Computed values

Li₂O₆PbTe (space group Pnn2, No. 34)
functional: r2SCAN + spin-orbit coupling
spin-splitting energy ΔE (VB): 1 meV
conduction band spin-splitting energy: 0.00 meV

K₃Au₃Bi₂ intermetallic (space group R3̄m, No. 166)
functional: r2SCAN + spin-orbit coupling
spin-splitting energy ΔE (VB): 0.00 meV
valence-band spin-splitting coefficient α: 0.00 eV Å
conduction band spin-splitting energy: 0.00 meV
spin-splitting parameter α of the conduction band: 0.00 eV Å